DFT results

[DFT (PBEsol)] Ru (space group Fm-3m), in shear on (111) along [1-10], other stresses relaxed (remark: not checked against measurements; in r2SCAN an instability sets in before the peak): engineering shear strain at the peak stress = 21 %
[r2SCAN meta-GGA] hexagonal WC (space group P-6m2), WC-type structure, in shear on (11-22) along [-1-123], other stresses relaxed (remark: not checked against measurements): engineering shear strain at the peak stress = 28 %
[DFT (PBEsol)] cubic NaCl (space group Fm-3m), in shear on (001) along [110], other stresses relaxed (remark: not checked against measurements): engineering shear strain at the peak stress = 31.5 %
[RPBE] cubic NiAl (space group Pm-3m), in shear on (110) along [1-10], other stresses relaxed (remark: not checked against measurements; in r2SCAN an instability sets in before the peak): engineering shear strain at the peak stress = 52.5 %
[RPBE] CoAl (space group Pm-3m), in shear on (112) along [-1-11], other stresses relaxed (remark: not checked against measurements): engineering shear strain at the peak stress = 35 %
[r2SCAN meta-GGA] InAs (space group F-43m), in shear on (110) along [001], other stresses relaxed (remark: not checked against measurements): engineering shear strain at the peak stress = 27.1 %
[RPBE] hexagonal Co (space group P6_3/mmc), in shear on (11-22) along [11-2-3], other stresses relaxed (remark: not checked against measurements; the functionals may not fail in the same way): engineering shear strain at the peak stress = 9.4 %
[DFT (PBEsol)] TiSi2 (space group P6222), C40 structure, in shear on (0001) along [-12-10], other stresses relaxed (remark: not checked against measurements; in r2SCAN an instability sets in before the peak): engineering shear strain at the peak stress = 28 %
[RPBE] HfC (space group Fm-3m), in shear on (001) along [110], other stresses relaxed (remark: not checked against measurements): engineering shear strain at the peak stress = 24.5 %
[r2SCAN meta-GGA] orthorhombic Si2N2O (space group Cmc2_1), sinoite structure, axes c < b < a, in shear on (100) along [001], other stresses relaxed (remark: not checked against measurements): engineering shear strain at the peak stress = 33.2 %
[r2SCAN meta-GGA] cubic CoSi (space group P2_13), B20 structure, in shear on (001) along [110], other stresses relaxed (remark: not checked against measurements; the crystal gives way abruptly): engineering shear strain at the peak stress = 24.5 %
[r2SCAN meta-GGA] cubic Ag (space group Fm-3m), in shear on (001) along [110], other stresses relaxed (remark: not checked against measurements; in r2SCAN an instability sets in before the peak): engineering shear strain at the peak stress = 21 %
[r2SCAN meta-GGA] hexagonal Ti2AlN (space group P6_3/mmc), MAX-phase structure, in shear on (10-10) along [-12-10], other stresses relaxed (remark: not checked against measurements): engineering shear strain at the peak stress = 24.5 %